Relaxed structures from a DFT study of these cases:
- a Si dangling bond (backed by two C and one N) with added O near the interface of nitrided SiO2 on 4H-SiC(11-20)
- a Si dangling bond (backed by two C and one N) near the interface of nitrided SiO2 on 4H-SiC(11-20)

They can include metastable forms and reference structures, such as a clean host or a free molecule. Learned potentials proposed many of the starting structures, and made any amorphous part.

A periodic cell (C68H3N12O61Si107, charge +2, net moment 1 μB), relaxed in r2SCAN:
251
Lattice="10.6618 0 0 0 10.0772 0 0.2082 1.0451 27.3764" pbc="T T T"
C 2.719 2.147 0.543
Si 2.622 0.178 0.563
Si 0.956 2.899 0.634
Si 8 0.397 0.709
Si 9.937 5.393 0.654
Si 6.194 7.829 0.684
C 6.283 9.7 0.699
Si 6.259 2.864 0.758
Si 4.581 5.302 0.755
Si 0.93 7.845 0.754
N 7.837 2.15 0.907
N 0.872 4.649 0.855
N 6.201 4.615 0.893
N 4.622 7.049 0.904
N 10.01 7.141 0.906
N 1.001 9.605 0.855
C 0.025 2.129 2.133
C 8.93 4.674 2.117
C 7.196 7.182 2.145
C 3.603 9.673 2.121
Si 0.063 0.24 2.152
Si 5.364 0.276 2.184
C 5.34 2.158 2.237
Si 3.574 2.76 2.18
Si 8.896 2.788 2.153
C 3.579 4.654 2.213
Si 1.814 5.291 2.19
Si 7.157 5.299 2.179
C 1.869 7.165 2.221
Si 3.641 7.768 2.19
Si 8.974 7.808 2.167
C 8.949 9.707 2.156
Si 2.713 0.229 3.696
Si 8.063 0.258 3.722
C 2.691 2.129 3.718
C 8.056 2.16 3.744
Si 0.915 2.769 3.715
Si 6.258 2.779 3.749
C 0.93 4.654 3.745
Si 4.484 5.288 3.748
Si 9.809 5.294 3.71
C 9.823 7.19 3.747
Si 0.953 7.804 3.746
Si 6.294 7.811 3.717
C 0.929 9.695 3.739
C 6.275 9.701 3.722
C 6.281 4.671 3.754
C 4.51 7.186 3.761
Si 0.056 0.248 5.276
Si 5.39 0.25 5.265
C 0.044 2.141 5.27
C 5.376 2.144 5.285
Si 3.59 2.762 5.266
Si 8.926 2.773 5.279
C 3.602 4.65 5.287
C 8.937 4.66 5.271
Si 1.817 5.284 5.278
Si 7.154 5.296 5.28
C 1.836 7.179 5.288
C 7.168 7.186 5.271
Si 3.617 7.809 5.284
Si 8.946 7.812 5.28
C 3.606 9.696 5.261
C 8.936 9.698 5.275
C 2.713 2.141 6.818
C 8.046 2.146 6.827
Si 0.931 2.768 6.815
Si 6.261 2.772 6.819
C 0.94 4.653 6.824
C 6.274 4.659 6.825
Si 4.488 5.287 6.821
Si 9.82 5.29 6.812
C 4.5 7.181 6.828
C 9.831 7.182 6.82
Si 0.949 7.807 6.823
Si 6.279 7.811 6.811
C 0.942 9.694 6.827
C 6.272 9.696 6.81
Si 2.721 10.326 6.813
Si 8.053 10.33 6.817
C 7.169 7.182 8.346
C 5.38 2.144 8.355
C 10.713 2.14 8.36
Si 3.598 2.768 8.366
Si 8.93 2.767 8.369
C 3.608 4.655 8.362
C 8.94 4.654 8.359
Si 1.824 5.285 8.361
Si 7.158 5.291 8.359
C 1.838 7.178 8.355
Si 3.617 7.809 8.37
Si 8.947 7.808 8.361
C 3.607 9.696 8.36
C 8.942 9.694 8.358
Si 5.388 10.33 8.352
Si 10.721 10.325 8.376
C 2.715 2.142 9.915
C 8.045 2.142 9.913
Si 0.93 2.761 9.91
Si 6.263 2.771 9.895
C 0.943 4.649 9.9
C 6.277 4.658 9.898
Si 4.495 5.288 9.901
Si 9.821 5.28 9.905
C 4.511 7.183 9.907
C 9.841 7.175 9.889
Si 0.959 7.803 9.903
Si 6.291 7.809 9.893
C 0.948 9.691 9.925
C 6.279 9.695 9.881
Si 2.727 10.324 9.918
Si 8.059 10.327 9.908
C 10.71 2.135 11.446
C 5.386 2.153 11.424
C 8.931 4.646 11.45
C 3.625 4.662 11.437
Si 1.833 5.272 11.439
Si 7.151 5.289 11.446
C 1.854 7.177 11.418
C 7.183 7.185 11.417
Si 8.971 7.806 11.439
C 8.947 9.695 11.441
Si 5.404 10.331 11.425
Si 3.592 2.771 11.467
Si 8.921 2.752 11.472
Si 3.639 7.806 11.465
C 3.614 9.701 11.461
Si 10.726 10.316 11.491
C 8.028 2.131 13.044
C 2.676 2.152 13.043
Si 0.897 2.727 13.025
Si 6.255 2.776 12.99
C 0.94 4.631 12.983
C 6.274 4.665 13.017
Si 4.486 5.295 13.009
Si 9.846 5.284 12.974
C 4.559 7.177 13.02
C 9.896 7.174 12.96
Si 1.004 7.797 12.993
Si 6.327 7.804 12.99
C 6.3 9.695 12.953
Si 2.715 10.346 13.023
Si 8.074 10.306 13.025
C 0.956 9.682 13.081
N 2.027 7.11 14.239
N 10.581 2.007 14.329
N 5.232 2.144 14.257
N 3.498 4.629 14.312
N 7.335 7.139 14.275
N 9.025 9.579 14.342
Si 1.891 5.375 14.429
Si 5.361 10.46 14.392
Si 3.652 2.878 14.492
Si 7.245 5.377 14.483
Si 3.602 7.827 14.503
Si 8.942 7.817 14.462
C 3.66 9.693 14.492
Si 8.998 2.771 14.555
C 9.006 4.671 14.554
Si 10.615 10.334 14.591
H 3.161 10.044 15.406
O 6.377 10.105 15.578
O 0.924 5.157 15.733
H 8.412 2.259 15.81
O 6.455 4.924 15.807
O 9.659 7.111 15.754
Si 9.986 5.498 15.944
O 4.198 7.311 15.909
O 3.148 2.519 16.003
O 0.455 9.88 16.082
O 4.157 4.674 17.122
Si 5.739 5.04 17.245
Si 6.409 10.011 17.173
Si 3.336 3.317 17.434
O 9.533 5.045 17.417
Si 4.647 7.59 17.446
O 5.142 9.117 17.609
O 7.789 9.331 17.588
Si 0.542 9.96 17.732
O 6.412 1.416 17.755
O 5.852 6.559 17.765
O 0.391 1.439 18.098
O 1.892 3.572 18.076
O 6.413 3.988 18.253
O 1.968 9.425 18.265
O 4.225 2.496 18.516
O 3.427 7.323 18.46
O 10.088 9.129 18.57
Si 5.835 2.553 18.724
Si 0.937 2.648 19.008
Si 9.864 5.005 19.009
Si 8.534 9.267 19.02
O 0.427 6.024 19.323
O 10.309 3.514 19.441
Si 2.747 8.494 19.35
O 7.889 8.003 19.786
O 8.604 5.472 19.916
O 8.272 10.574 19.947
O 3.953 9.295 20.059
O 6.313 2.307 20.226
O 1.813 2.125 20.253
O 1.782 7.894 20.501
Si 0.657 6.771 20.75
Si 8.426 6.851 20.774
Si 7.213 1.185 20.974
O 9.895 7.385 21.236
Si 4.564 9.769 21.474
O 6.152 10.124 21.46
Si 2.356 1.82 21.729
O 3.755 1.036 21.828
O 1.037 5.693 21.905
O 7.45 6.624 22.032
O 8.056 1.946 22.131
O 1.185 0.954 22.456
O 4.285 8.581 22.539
O 2.644 3.169 22.588
O 9.676 4.102 22.643
O 6.993 4.209 22.932
Si 8.317 3.27 23.038
Si 0.179 5.131 23.165
Si 6.826 5.785 23.283
O 5.29 6.295 23.555
Si 4.931 7.871 23.83
O 10.188 6.345 23.983
O 6.38 8.527 24.05
Si 1.037 10.833 24.051
Si 2.33 3.377 24.158
O 1.2 4.508 24.25
O 10.152 10.747 24.442
O 1.886 9.552 24.52
O 8.565 2.797 24.578
O 7.676 5.982 24.662
O 1.731 2.019 24.792
O 8.886 8.262 25.019
O 7.562 10.53 24.985
O 3.614 3.761 25.057
Si 9.084 6.661 25.089
O 4.01 8.208 25.141
Si 8.896 1.343 25.18
Si 7.435 8.943 25.165
Si 2.845 9.156 25.748
Si 4.043 4.011 26.579
O 9.501 6.16 26.579
O 6.92 8.417 26.611
O 3.385 10.479 26.609
O 9.137 1.261 26.779
O 5.588 3.483 26.819
O 10.842 3.47 26.808
O 4.102 5.635 26.836
O 1.897 8.357 26.802
H 5.967 11.088 27.173

A periodic cell (C68H3N12O61Si107, charge +1, net moment 2 μB), relaxed in r2SCAN:
251
Lattice="10.6618 0 0 0 10.0772 0 0.2082 1.0451 27.3764" pbc="T T T"
C 2.722 2.143 0.547
Si 2.623 0.174 0.577
Si 0.959 2.898 0.64
Si 8.001 0.393 0.718
Si 9.944 5.39 0.665
Si 6.196 7.825 0.693
C 6.286 9.695 0.702
Si 6.263 2.859 0.768
Si 4.586 5.296 0.766
Si 0.932 7.843 0.763
N 7.842 2.146 0.908
N 0.878 4.649 0.854
N 6.207 4.611 0.894
N 4.623 7.045 0.904
N 10.011 7.139 0.906
N 1 9.603 0.852
C 0.028 2.127 2.136
C 8.932 4.671 2.118
C 7.2 7.178 2.146
C 3.608 9.67 2.123
Si 0.065 0.236 2.155
Si 5.365 0.271 2.19
C 5.342 2.154 2.239
Si 3.58 2.756 2.189
Si 8.901 2.784 2.157
C 3.581 4.651 2.216
Si 1.82 5.286 2.195
Si 7.161 5.293 2.185
C 1.873 7.162 2.221
Si 3.643 7.763 2.196
Si 8.975 7.804 2.172
C 8.953 9.704 2.157
Si 2.714 0.226 3.699
Si 8.065 0.254 3.725
C 2.692 2.127 3.721
C 8.059 2.157 3.745
Si 0.921 2.767 3.72
C 0.933 4.654 3.746
Si 9.814 5.29 3.715
C 9.826 7.189 3.748
Si 0.954 7.801 3.748
Si 6.296 7.807 3.721
C 0.932 9.693 3.738
C 6.279 9.698 3.724
Si 6.263 2.775 3.753
C 6.283 4.668 3.755
Si 4.489 5.284 3.752
C 4.514 7.183 3.762
Si 0.057 0.245 5.276
Si 5.392 0.247 5.266
C 0.046 2.139 5.27
C 5.378 2.142 5.286
Si 3.594 2.759 5.268
Si 8.929 2.77 5.281
C 3.603 4.648 5.287
C 8.938 4.658 5.271
Si 1.821 5.282 5.28
Si 7.157 5.292 5.282
C 1.838 7.177 5.287
C 7.171 7.184 5.272
Si 3.619 7.806 5.285
Si 8.948 7.808 5.281
C 3.609 9.694 5.261
C 8.94 9.695 5.276
C 2.715 2.139 6.819
C 8.047 2.144 6.827
Si 0.934 2.765 6.815
Si 6.263 2.769 6.82
C 0.941 4.652 6.823
C 6.274 4.657 6.825
Si 4.49 5.284 6.822
Si 9.822 5.288 6.813
C 4.502 7.179 6.827
C 9.833 7.18 6.82
Si 0.951 7.804 6.822
Si 6.281 7.808 6.811
C 0.943 9.692 6.826
C 6.274 9.694 6.811
Si 2.722 10.324 6.812
Si 8.055 10.327 6.817
C 7.17 7.18 8.347
C 5.381 2.143 8.355
C 10.713 2.138 8.358
Si 3.599 2.765 8.366
Si 8.931 2.765 8.368
C 3.608 4.654 8.362
C 8.94 4.652 8.358
Si 1.825 5.284 8.361
Si 7.158 5.289 8.36
C 1.839 7.178 8.354
Si 3.617 7.806 8.368
Si 8.949 7.805 8.359
C 3.608 9.694 8.359
C 8.943 9.692 8.358
Si 5.389 10.327 8.351
Si 10.722 10.323 8.374
C 2.714 2.14 9.914
C 8.045 2.141 9.911
Si 0.93 2.759 9.908
Si 6.263 2.769 9.894
C 0.941 4.648 9.898
C 6.276 4.657 9.898
Si 4.495 5.287 9.901
Si 9.821 5.28 9.903
C 4.511 7.183 9.905
C 9.841 7.175 9.89
Si 0.959 7.8 9.899
Si 6.29 7.807 9.891
C 0.948 9.689 9.923
C 6.279 9.694 9.881
Si 2.726 10.322 9.915
Si 8.059 10.325 9.906
C 10.708 2.134 11.444
C 5.385 2.153 11.424
C 8.928 4.645 11.448
C 3.622 4.662 11.437
Si 1.833 5.272 11.436
Si 7.151 5.29 11.444
C 1.853 7.178 11.417
C 7.181 7.186 11.417
Si 8.969 7.804 11.434
C 8.944 9.695 11.442
Si 5.402 10.329 11.421
Si 3.592 2.77 11.464
Si 8.921 2.751 11.469
Si 3.635 7.804 11.459
C 3.614 9.701 11.458
Si 10.723 10.314 11.486
C 8.024 2.131 13.042
C 2.671 2.15 13.042
Si 0.895 2.726 13.019
Si 6.254 2.776 12.987
C 0.935 4.63 12.98
C 6.27 4.665 13.017
Si 4.484 5.294 13.005
Si 9.846 5.286 12.967
C 4.557 7.177 13.018
C 9.893 7.175 12.96
Si 1 7.794 12.983
Si 6.323 7.802 12.984
C 6.297 9.696 12.953
Si 2.711 10.343 13.016
Si 8.073 10.304 13.02
C 0.955 9.681 13.08
N 2.02 7.109 14.24
N 10.578 2.007 14.327
N 5.228 2.145 14.257
N 3.495 4.629 14.312
N 7.329 7.141 14.276
N 9.017 9.581 14.347
Si 1.887 5.375 14.42
Si 8.94 7.82 14.449
Si 5.355 10.459 14.383
Si 8.995 2.77 14.547
Si 3.648 2.878 14.482
Si 7.243 5.381 14.476
Si 3.595 7.825 14.492
C 3.655 9.691 14.488
C 9.002 4.672 14.55
Si 10.607 10.332 14.578
H 3.15 10.045 15.398
O 6.363 10.111 15.581
O 0.921 5.156 15.731
H 8.411 2.265 15.807
O 6.457 4.926 15.808
O 9.651 7.112 15.75
Si 9.982 5.5 15.931
O 4.191 7.314 15.907
O 3.146 2.521 16
O 0.451 9.887 16.081
O 4.155 4.678 17.125
Si 5.738 5.044 17.238
Si 6.401 10.013 17.17
Si 3.334 3.319 17.425
O 9.534 5.051 17.413
Si 4.641 7.591 17.438
O 5.137 9.117 17.616
O 7.78 9.332 17.59
Si 0.537 9.965 17.723
O 6.409 1.414 17.765
O 5.846 6.562 17.766
O 0.39 1.441 18.106
O 1.893 3.576 18.077
O 6.409 3.993 18.253
O 1.961 9.429 18.267
O 4.22 2.5 18.514
O 3.423 7.326 18.46
O 10.083 9.136 18.569
Si 5.83 2.558 18.721
Si 0.938 2.653 19.008
Si 9.866 5.012 19
Si 8.53 9.273 19.017
O 0.429 6.031 19.321
Si 2.744 8.498 19.346
O 10.311 3.523 19.441
O 7.889 8.011 19.79
O 8.607 5.48 19.912
O 8.269 10.581 19.946
O 3.948 9.299 20.06
O 6.307 2.315 20.226
O 1.811 2.137 20.259
O 1.783 7.897 20.502
Si 0.657 6.774 20.749
Si 8.427 6.856 20.773
Si 7.209 1.193 20.971
O 9.896 7.39 21.236
Si 4.563 9.771 21.474
O 6.149 10.131 21.457
Si 2.356 1.827 21.734
O 3.753 1.039 21.828
O 1.035 5.697 21.904
O 7.452 6.626 22.031
O 8.054 1.953 22.128
O 1.186 0.96 22.46
O 4.29 8.583 22.537
O 2.651 3.172 22.594
O 9.679 4.104 22.645
O 6.996 4.215 22.933
Si 8.319 3.273 23.041
Si 0.181 5.135 23.167
Si 6.83 5.79 23.286
O 5.293 6.299 23.553
Si 4.932 7.875 23.834
O 10.186 6.349 23.981
O 6.382 8.529 24.051
Si 1.038 10.838 24.057
Si 2.337 3.383 24.166
O 1.207 4.516 24.246
O 10.152 10.753 24.441
O 1.89 9.558 24.521
O 8.564 2.798 24.578
O 7.681 5.985 24.663
O 1.73 2.026 24.793
O 8.886 8.264 25.017
O 7.563 10.53 24.975
O 3.619 3.763 25.064
Si 9.089 6.663 25.098
O 4.007 8.211 25.138
Si 8.896 1.344 25.186
Si 7.435 8.945 25.171
Si 2.844 9.16 25.757
Si 4.047 4.007 26.592
O 9.509 6.161 26.581
O 6.919 8.419 26.612
O 3.386 10.481 26.611
O 9.133 1.255 26.78
O 5.592 3.479 26.823
O 10.849 3.463 26.816
O 4.109 5.632 26.839
O 1.893 8.358 26.801
H 5.965 11.085 27.18

A periodic cell (C68H3N12O61Si107, charge +1), relaxed in r2SCAN:
251
Lattice="10.6618 0 0 0 10.0772 0 0.2082 1.0451 27.3764" pbc="T T T"
Si 10.009 4.806 0.442
C 2.673 2.122 0.528
Si 2.64 0.176 0.581
Si 8.018 0.375 0.729
Si 0.918 2.909 0.716
Si 6.229 7.798 0.678
C 6.308 9.665 0.709
Si 6.255 2.823 0.781
Si 4.606 5.269 0.779
Si 0.935 7.842 0.766
N 6.224 4.577 0.889
N 1.033 4.654 0.925
N 4.654 7.024 0.907
N 1.033 9.606 0.875
N 7.817 2.099 0.954
N 10.066 7.159 0.976
C 8.974 4.582 2.083
C 7.228 7.138 2.14
C 3.628 9.654 2.127
Si 0.086 0.219 2.188
Si 5.383 0.251 2.194
C 0.062 2.09 2.204
C 5.329 2.131 2.248
Si 3.563 2.739 2.2
Si 8.91 2.713 2.19
C 3.62 4.636 2.244
Si 7.212 5.245 2.162
Si 3.672 7.76 2.184
Si 9.002 7.794 2.151
C 8.965 9.694 2.179
Si 1.864 5.29 2.26
C 1.898 7.156 2.261
Si 2.727 0.205 3.71
Si 8.071 0.231 3.739
C 2.7 2.103 3.739
Si 9.841 5.242 3.683
Si 6.317 7.781 3.711
C 6.289 9.669 3.73
C 8.058 2.12 3.772
Si 0.926 2.73 3.756
Si 6.268 2.749 3.762
C 0.959 4.626 3.776
C 6.32 4.642 3.751
Si 4.523 5.255 3.768
C 9.853 7.144 3.759
C 4.527 7.156 3.768
Si 0.966 7.785 3.761
C 0.948 9.665 3.764
Si 0.062 0.226 5.294
Si 5.4 0.225 5.271
C 0.05 2.117 5.302
C 5.386 2.12 5.294
Si 3.605 2.736 5.282
Si 8.935 2.745 5.298
C 3.622 4.627 5.298
C 8.955 4.633 5.261
Si 1.834 5.254 5.305
Si 7.177 5.263 5.287
C 1.852 7.152 5.308
C 7.175 7.158 5.276
Si 3.628 7.787 5.287
Si 8.947 7.786 5.277
C 3.619 9.672 5.271
C 8.947 9.668 5.288
C 2.717 2.122 6.827
C 8.049 2.124 6.839
Si 0.938 2.744 6.837
Si 6.271 2.748 6.83
C 0.948 4.631 6.84
C 6.283 4.638 6.828
Si 4.502 5.263 6.835
Si 9.833 5.262 6.814
C 4.508 7.159 6.835
C 9.839 7.157 6.824
Si 0.952 7.789 6.827
Si 6.284 7.791 6.811
C 0.949 9.673 6.841
C 6.278 9.675 6.818
Si 2.725 10.306 6.819
Si 8.057 10.309 6.824
C 5.38 2.128 8.36
C 10.712 2.123 8.373
Si 8.933 2.749 8.379
Si 3.602 2.75 8.375
C 3.609 4.639 8.369
C 8.941 4.637 8.359
Si 1.828 5.266 8.374
Si 7.163 5.272 8.365
C 1.839 7.162 8.365
C 7.169 7.165 8.35
Si 3.615 7.793 8.368
Si 8.944 7.792 8.358
C 3.609 9.68 8.367
C 8.943 9.677 8.366
Si 5.389 10.313 8.354
Si 10.72 10.309 8.383
C 2.709 2.129 9.92
C 8.04 2.129 9.918
Si 0.927 2.748 9.919
Si 6.261 2.757 9.9
C 0.937 4.636 9.907
C 6.273 4.646 9.901
Si 4.495 5.274 9.907
Si 9.819 5.267 9.907
C 4.507 7.171 9.91
C 9.836 7.162 9.891
Si 0.953 7.791 9.901
Si 6.285 7.797 9.889
C 0.944 9.678 9.933
C 6.275 9.683 9.885
Si 2.722 10.311 9.918
Si 8.055 10.314 9.908
C 5.377 2.144 11.428
C 3.615 4.653 11.441
Si 1.827 5.264 11.443
Si 7.145 5.283 11.446
C 1.845 7.17 11.423
C 7.173 7.178 11.418
Si 8.962 7.798 11.433
C 8.937 9.688 11.447
Si 5.396 10.321 11.422
C 10.7 2.125 11.452
Si 8.914 2.743 11.475
Si 3.586 2.762 11.47
C 8.922 4.637 11.451
Si 3.627 7.797 11.459
C 3.606 9.693 11.464
Si 10.716 10.307 11.489
C 2.661 2.145 13.048
C 8.014 2.125 13.049
Si 0.884 2.722 13.026
Si 6.244 2.772 12.99
C 0.927 4.625 12.985
C 6.261 4.661 13.019
Si 4.476 5.291 13.008
Si 9.836 5.282 12.969
C 4.547 7.172 13.021
C 9.883 7.169 12.96
Si 0.991 7.79 12.985
Si 6.315 7.798 12.983
C 6.287 9.691 12.956
Si 2.702 10.338 13.018
Si 8.065 10.299 13.021
C 0.945 9.677 13.086
N 2.011 7.108 14.244
N 10.565 2.007 14.331
N 5.215 2.144 14.26
N 3.484 4.628 14.316
N 7.319 7.139 14.277
N 9.006 9.579 14.349
Si 1.875 5.374 14.425
Si 8.93 7.819 14.448
Si 5.345 10.458 14.383
Si 3.636 2.876 14.49
Si 7.234 5.38 14.476
Si 3.587 7.824 14.494
C 3.647 9.69 14.491
Si 8.983 2.768 14.553
C 8.991 4.67 14.551
Si 10.594 10.332 14.579
H 3.141 10.043 15.401
O 6.359 10.127 15.581
O 0.909 5.156 15.735
O 9.642 7.113 15.75
H 8.4 2.271 15.816
O 6.445 4.929 15.808
Si 9.97 5.501 15.93
O 4.187 7.323 15.911
O 3.138 2.529 16.012
O 0.435 9.899 16.084
O 4.145 4.693 17.126
Si 5.729 5.056 17.238
Si 6.401 10.038 17.169
Si 3.324 3.336 17.434
O 9.515 5.051 17.409
Si 4.644 7.607 17.438
O 5.15 9.128 17.617
O 7.796 9.388 17.585
Si 0.529 9.992 17.723
O 6.389 1.437 17.768
O 5.845 6.574 17.765
O 0.381 1.469 18.106
O 1.885 3.599 18.086
O 1.96 9.456 18.247
O 6.4 4.011 18.258
O 4.207 2.524 18.53
O 3.426 7.354 18.464
O 10.085 9.169 18.586
Si 5.818 2.58 18.73
Si 0.925 2.678 19.014
Si 9.852 5.035 18.994
Si 8.529 9.314 19.02
O 0.411 6.065 19.296
Si 2.74 8.533 19.334
O 10.302 3.551 19.449
O 7.871 8.045 19.767
O 8.594 5.509 19.903
O 3.934 9.356 20.04
O 8.265 10.612 19.965
O 6.301 2.345 20.233
O 1.789 2.159 20.271
O 1.771 7.933 20.483
Si 0.642 6.812 20.722
Si 8.412 6.893 20.75
Si 7.2 1.226 20.985
O 9.881 7.429 21.209
Si 4.543 9.812 21.461
O 6.133 10.164 21.461
Si 2.335 1.854 21.747
O 3.739 1.079 21.831
O 1.018 5.729 21.873
O 7.428 6.675 22.002
O 8.036 1.994 22.146
O 1.172 0.987 22.48
O 4.241 8.611 22.503
O 2.618 3.194 22.616
O 9.667 4.151 22.659
O 6.982 4.265 22.928
Si 8.304 3.322 23.051
Si 10.833 5.196 23.153
Si 6.813 5.843 23.262
O 5.279 6.353 23.533
Si 4.887 7.92 23.806
O 10.183 6.433 23.937
O 6.301 8.64 24.036
Si 0.982 10.893 24.075
Si 2.293 3.431 24.181
O 1.207 4.605 24.237
O 10.086 10.805 24.412
O 8.54 2.861 24.596
O 7.672 6.069 24.624
O 1.831 9.622 24.568
O 1.619 2.107 24.826
O 8.827 8.389 24.847
Si 9.067 6.802 25.016
O 7.496 10.623 25.033
O 3.594 3.764 25.072
O 3.953 8.229 25.106
Si 7.381 9.026 25.136
Si 8.858 1.402 25.198
Si 2.823 9.187 25.758
O 9.46 6.479 26.538
Si 4.028 3.994 26.601
O 6.94 8.428 26.579
O 3.398 10.497 26.605
O 9.168 1.302 26.785
O 5.568 3.447 26.842
O 1.921 8.363 26.821
O 4.117 5.616 26.855
O 10.466 4.244 27.15
H 5.99 11.055 27.185
